First-principles data

compound  symmetry  case  theory  remark  relative formation energy of H (most stable site = 0) under extreme Ni-rich conditions, at which a native defect forms at no energy cost [eV]  relative formation energy of H (most stable site = 0) under extreme Al-rich conditions, at which a native defect forms at no energy cost [eV]  defect formation energy relative to the lowest-energy H site, with chemical potentials halfway between their extremes [eV]
NiAl (nickel monoaluminide)  Pm-3m, No. 221  H interstitial defect  r²SCAN  not checked against measurements  0.00  0.37  0.00